Calculated properties

A Ga atom (bonded to 4 O; 3.72 Å from the defect) at an O vacancy holding one H (charge -1; as H on metal; the missing O was bonded to 1 In, 1 Ga and 2 Zn; nearest metals Zn at 1.9 Å, Zn at 1.9 Å, In at 2.5 Å, Ga at 2.9 Å and In at 3.4 Å) in amorphous 1:1:2 indium-gallium-zinc oxide was studied in r²SCAN (remark: not checked against measurements; a learned potential made the glass; it may ionize in a larger cell; metals trap two of the electrons, and in HSE06 such forms are almost never as stable as charge +1; includes a lasting rearrangement of the glass; without the cell's charged background, about 0.2 eV higher per unit of positive charge; with the core hole its sign may differ), where its initial-state Ga 1s binding-energy shift (relative to its element's mean in the defect-free film) equals 0.00 eV and its initial-state Ga 1s binding-energy shift (relative to the same atom without the defect) equals 0.09 eV.
Within transition-state theory on r²SCAN+rVV10, the reaction HfCl4 → HfCl3* + Cl* at a full inhibitor layer of dichlorodimethylsilane (bound by SiMe2Cl2 → SiC2H6* + 2 Cl*; 2.0 per nm²), less one molecule per cell, on clean tungsten (110) surface (supercell area 1.48 nm², p$_{gas}$ = 10 Pa) (remark: not checked against measurements; from a constrained structure, not a true saddle; the inhibitors move aside, over an unknown barrier; with estimated vibrations) is found to have a Arrhenius activation energy of the reaction from the adsorbed state (250 °C) of 0.22 eV, a log10 of the prefactor of the reaction from the adsorbed state in s⁻¹ (250 °C) of 13.1, a log10 of the rate constant of the reaction from the adsorbed state in s⁻¹ (250 °C) of 11.0, a log10 of the reverse rate constant in s⁻¹ (250 °C) of 12.6 and a log10 of the forward rate per site in s⁻¹, ignoring the reverse reaction (250 °C) of 4.1.
Within B3LYP-D4/C-PCM with no outer waters, [Fe(C$_2$H$_7$O$_7$P$_2$)(H$_2$O)$_4$]²⁺(aq) (octahedral, sextet, ligand bound by 2 phosphoryl O, protonated at alcohol O and phosphoryl O ×3; ligand, in any protonation state: 1-hydroxyethane-1,1-diphosphonate) is found to have a O-H bond length of the most positive H of 0.976 Å, a zero-point energy of 577.0 kJ/mol and a coordination number of Fe of 6.
Ti(NH)* → Ti* + NH* on the N/Ti-terminated (100) surface of TiN was studied in harmonic transition-state theory on rev-vdW-DF2 (remark: this method missed its lab check on barriers), where its log10 of the forward rate constant in s⁻¹ (200 °C) equals -12.1, its log10 of the forward rate constant in s⁻¹ (300 °C) equals -7.8, its log10 of the forward rate constant in s⁻¹ (400 °C) equals -4.9 and its log10 of the backward rate constant in s⁻¹ (300 °C, per site at unit coverages) equals 10.8.
a-In-Ga-Zn-O (In:Ga:Zn = 5:1:6) containing an O_i defect (at a site where it rests at charge 0 as a peroxide ion, with O bonded to Zn at 2.05 Å, Zn at 2.16 Å, In at 2.22 Å, and O bonded to Zn at 1.94 Å, Zn at 2.24 Å, In at 2.32 Å, Zn at 2.46 Å) was studied in HISS (remark: a learned potential made the glass; not checked against measurements, and a related check on crystals missed; a single hole may be bound too weakly; one site in one model), where its transition level below conduction band (0/-1) equals 0.57 eV, its transition level below conduction band (-1/-2) equals 1.62 eV, its transition level above valence band (0/-1) equals 2.45 eV and its transition level above valence band (-1/-2) equals 1.40 eV.
The etch step (*Ge)2(*SiH)GeH + HCl(g) → (*Ge)2(*SiH)GeCl + H2(g) (HCl replacing H) on Si$_{0.5}$Ge$_{0.5}$(100)-(2×1) with one H per dimer atom (1.22 nm² surface cell) was studied in ωB97M-V//r²SCAN+rVV10 (remark: r2SCAN+rVV10 missed its lab check on barriers; one random arrangement of the alloy), where its activation barrier (from the adsorbed state) equals 1.29 eV, its transition-state energy (relative to the separated reactants) equals 1.07 eV, its reverse barrier (from the adsorbed products) equals 1.75 eV and its overall barrier (largest rise from any state to a later one, desorption included) equals 1.29 eV.
Within r²SCAN+rVV10, the reaction [C4H9S]* + HfCl4 → Cl* + [C4H9S]HfCl3 at a full inhibitor layer of butanethiol (bound by BuSH → C4H9S* + ½ H2; 6.1 per nm²) on bare Co(0001) (1.47 nm² cell) (remark: not checked against measurements; a higher saddle may lie on the way; an inhibitor lifts off the surface, over an unknown barrier; an unconfirmed saddle) is found to have a transition-state energy (relative to the separated reactants) of 1.45 eV and an activation barrier (from the adsorbed state) of 1.75 eV.
Within r²SCAN-D4//ωB97X-D3(BJ), the reactant complex of the gas-phase ligand exchange Ni(CH2CHCH2)Cp + AlH3 → NiHCp + AlH2(CH2CHCH2) (total electron spin 0) (remark: not checked against measurements) is found to have an enthalpy at 298 K relative to the separated reactants of -87.5 kJ/mol.
Within PBEsol on rescaled r²SCAN geometries, a freestanding 1.1 nm thick membrane with (100) surface orientation, made of cubic Mo (Im$\bar{3}$m, No. 229) (7 atomic planes, ordered array of 10.1 H adatoms per nm² on the upper surface, at 300 K, current flow in the [001] direction) (remark: not checked against measurements; for the clean film: functionals differ widely on its moments) is found to have a ratio to the clean film's ballistic conductance (along the same crystal direction) of 0.858.
the WCl$_4$ + NH$_2$ dissociation channel of the isolated WCl$_4$(NH$_2$) molecule was studied in B2GP-PLYP-D3(BJ)//ωB97X-D3(BJ) (remark: not checked against measurements), where its bond dissociation energy at 0 K equals 3.23 eV.
Within rev-vdW-DF2, substitutional As on one Sc site 4.8 Å below the Sc-terminated ScSi(010) surface (axes c < a < b) is found to have a height of As above the clean surface's top atoms of -4.07 Å, a displacement of As from the lattice site of 0.75 Å, a distance from As to the nearest Si of 2.35 Å, a Bader charge of As of -0.74 e and a largest displacement of a host atom of 0.35 Å.
Within ωB97M-V without VV10//ωB97X-D3(BJ), gaseous YCl2(SH) (name: dichloro(sulfanyl)yttrium) is found to have a dipole moment of 0.47 D.
Within ωB97M-V//ωB97X-D3(BJ), the TiCl$_3$ + OH⁺ product channel in the gas-phase dissociation of TiCl$_3$(OH)⁺ (remark: not checked against measurements) is found to have a dissociation energy at 0 K of 6.22 eV.
Within B3LYP-D4/C-PCM with no outer waters, [Ce(C$_6$H$_5$O$_2$)(H$_2$O)$_7$]²⁺(aq) (capped square antiprismatic, doublet, ligand bound by 1 phenolic O and 1 phenolic OH, protonated at coordinated phenolic O; ligand, in any protonation state: catecholate) is found to have a O-H bond length of the most positive H of 0.970 Å, a zero-point energy of 689.8 kJ/mol and a coordination number of Ce of 9.
Within RPBE at r²SCAN's lattice, a defect pair of Ti incorporated on the Hf sublattice and a N interstitial ($\mathrm{Ti_{Hf}}$–$\mathrm{N_{i}}$) in monoclinic HfO$_2$ (P2$_1$/c, No. 14) (q = +3, point group C1) (remark: the structure may be metastable in r2SCAN) is found to have a mean distance from N to 3 O neighbours (for the defect's N, 96-site cell) of 1.436 Å.
the gas-phase dissociative electron attachment e⁻ + SnOCl2 → SnOCl⁻ + Cl was studied in PBE0-D3(BJ)//ωB97X-D3(BJ) (remark: not checked against measurements), where its thermochemical threshold energy at 0 K equals -0.34 eV.
Within ωB97M-V//PBE0-D3(BJ), the gas-phase reaction Ru(Me-amd)2(CO)2 + NH3 → Ru(NH2)(Me-amd)(CO)2 + HMe-amd (Me-amd: N,N'-dimethylacetamidinato) (remark: not checked against measurements; the saddle lies below the separated products; the reactants first form a complex; the barrier from the reactants' complex may be much higher) is found to have an activation enthalpy at 298 K (one step, from separated reactants) of -11.6 kJ/mol, a Gibbs energy of activation at 298 K and 1 bar (one step, from separated reactants) of 40 kJ/mol, a Gibbs energy of activation at 500 K and 1 bar (one step, from separated reactants) of 73 kJ/mol and a Gibbs energy of activation at 700 K and 1 bar (one step, from separated reactants) of 104 kJ/mol.
MeCHO adsorbed on hydroxylated monoclinic ZrO2(-111), with 4.5 bridging OH per nm² (adsorbed as the whole molecule, 0.75 per square nanometre) was studied in r²SCAN+rVV10 (remark: a bond of the surface opens), where its shortest bond from adsorbate O to surface Zr equals 2.06 Å, its shortest bond from adsorbate C to surface O equals 1.49 Å, its largest change in C-O bond length on adsorption equals 0.153 Å, its largest change in C-H bond length on adsorption equals -0.017 Å and its largest change in C-C bond length on adsorption equals 0.017 Å.
(cyclopentadienyl)trimethoxohafnium adsorbed on a full inhibitor layer of aniline (bound by aniline → C6H6N* + ½ H2; 1.9 per nm²) on clean ruthenium (0001) surface (1.57 nm² supercell) was studied in transition-state theory on rev-vdW-DF2//r²SCAN+rVV10 (remark: not checked against measurements; with estimated vibrations), where its log10 of the rate constant of molecular desorption in s⁻¹ (150 °C) equals 12.4.
the gas-phase reaction Te(NEt2)2 → Te(NHEt)(NEt2) + C2H4 was studied in PBE0-D3(BJ), where its magnitude of the transition state's imaginary frequency equals 1155 cm-1, its C-H distance in the transition state (breaking bond) equals 1.677 Å, its N-C distance in the transition state (breaking bond) equals 1.547 Å and its N-H distance in the transition state (forming bond) equals 1.155 Å.
Within CCSD(T)//ωB97X-D3(BJ), electron-impact ion-pair formation from gas-phase YCl$_3$(NH$_3$) producing YCl$_3$⁻ and NH$_3$⁺ (remark: not checked against measurements) is found to have a thermochemical threshold energy at 0 K of 10.08 eV.
Within DD-r²SCAN, a defect pair of antisite O on the N sublattice and a N vacancy ($\mathrm{O_{N}}$–$\mathrm{V_{N}}$) in sinoite (Si$_2$N$_2$O) (most favourable atomic arrangement for each defect charge) (remark: its two charges lie on unlike sites or axes; not checked against measurements) is found to have a transition level above valence band (-1/-2) of 6.72 eV, a pressure coefficient of the transition level's height above the valence band (-1/-2) of 22 meV/GPa and a pressure coefficient of the transition level's depth below the conduction band (-1/-2) of 41 meV/GPa.
bond scission in a free In(AsH$_3$) molecule yielding In and AsH$_3$ was studied in PBE0-D3(BJ)//ωB97X-D3(BJ) (remark: not checked against measurements), where its bond dissociation energy at 0 K equals 0.11 eV.
Within r²SCAN, an O atom (bonded to 2 In and 1 Ga; 2.91 Å from the defect) at an O vacancy (charge 0; the missing O was bonded to 1 In, 1 Ga and 2 Zn; nearest metals Ga at 1.5 Å, Zn at 1.5 Å, In at 2.2 Å, Zn at 2.5 Å and Zn at 3.6 Å) in amorphous InGaZnO4 (cooled at 3 K/ps) (remark: not checked against measurements; a learned potential made the glass; with the core hole its sign may differ) is found to have an initial-state O 1s binding-energy shift (relative to its element's mean in the defect-free film) of 0.15 eV and an initial-state O 1s binding-energy shift (relative to the same atom without the defect) of -0.14 eV.
the gas-phase reaction BCl2(acac) → BCl2 + acac (acac: acetylacetonato) was studied in a collision-limit estimate on r²SCAN-D4//PBE0-D3(BJ) (remark: not checked against measurements), where its log10 of an upper bound on the high-pressure rate constant in s⁻¹ (200 °C) equals -37.9, its log10 of an upper bound on the high-pressure rate constant in s⁻¹ (300 °C) equals -27.6 and its log10 of an upper bound on the high-pressure rate constant in s⁻¹ (400 °C) equals -20.4.
Within rev-vdW-DF2, the Pd-adatom defect on free-standing monolayer PdSe$_2$ in the pentagonal phase (remark: such values missed their lab check) is found to have a transition level above valence band (+1/0) of -0.26 eV, a transition level below conduction band (+1/0) of 1.65 eV, a transition level relative to the vacuum level (+1/0) of -5.86 eV, a transition level above valence band (0/-1) of 1.19 eV, a transition level below conduction band (0/-1) of 0.20 eV and a transition level relative to the vacuum level (0/-1) of -4.41 eV.
Within transition-state theory on rev-vdW-DF2//r²SCAN+rVV10, the reaction O-H* + Mo(PhEt)2 → O-Mo(PhEt)(PhEt·H)* (Mo(PhEt)2 = bis(ethylbenzene)molybdenum) at a full inhibitor layer of acetic acid (bound by AcOH + OH* → C2H3O2* + H2O; 3.4 per nm²), less one molecule per cell, on amorphous SiO$_2$ with 4.1 OH/nm² (supercell area 1.45 nm², p$_{gas}$ = 10 Pa) (remark: not checked against measurements; a structure isn't fully relaxed; an unconfirmed saddle; one patch of a glass that a learned potential made; the slab has a lower form; with estimated vibrations) is found to have a log10 of the rate constant of the reaction from the adsorbed state in s⁻¹ (250 °C) of -6.3.
Within r²SCAN-D4//ωB97X-D3(BJ), the gas-phase dissociation BMeF2 → BF2 + CH3 (remark: not checked against measurements) is found to have a bond dissociation energy at 0 K of 4.35 eV.
Within ωB97M-V//ωB97X-D3(BJ), the gas-phase dissociation Mo(iPrCp)H2 → Mo(iPrCp)H + H (remark: not checked against measurements; a ground state's spin is unsure) is found to have a bond dissociation energy at 0 K of 2.84 eV.
interstitial H at the Σ5 (210)[001] symmetric tilt grain boundary in CsCl-type NiAl (1.36 solute atoms per nm²) was studied in LAK + Landauer transport (remark: the same calculation in r2SCAN missed its lab check on pure metals' clean boundaries; may not be converged), where its specific resistance added to the clean boundary's equals 0.020 fΩ m², its specific resistance equals 0.871 fΩ m², its mean electron reflection probability equals 46.9 % and its Landauer conductance per area equals 0.5385 ×10¹⁵ S/m².
Within r²SCAN, Co on Ga's site in β-Ga2O3 (C2/m) (in its lowest form at each charge) (remark: the supercell may bias an open shell's anisotropy; not checked against measurements) is found to have a lowest principal value of the elastic dipole (positive if it expands the crystal) (charge +1, Fermi level at the valence band top) of -6.1 eV, a middle principal value of the elastic dipole (positive if it expands the crystal) (charge +1, Fermi level at the valence band top) of -5.0 eV and a highest principal value of the elastic dipole (positive if it expands the crystal) (charge +1, Fermi level at the valence band top) of -4.7 eV.
interstitial H in amorphous In-Ga-Zn oxide (In:Ga:Zn = 2:1:2) (charge +1, as a hydroxyl whose O is bonded to In at 2.08 Å, In at 2.15 Å, with the next O 1.74 Å from H) was studied in r²SCAN (remark: a learned potential made the glass; this method's wavenumbers just missed their lab check), where its harmonic O-H stretch wavenumber equals 3321 cm-1, its O-H bond length equals 0.985 Å and its Bader charge of H equals 0.61 e.